DFT results

When Sr₂NbO₄ [I4/mmm] is calculated with r²SCAN+rVV10, the density is 5.44 g/cc, the energy above the convex hull of competing phases is 22 meV atom⁻¹, the cohesive energy is 6.25 eV per atom and the N(E_F) is 0.23 per eV per atom.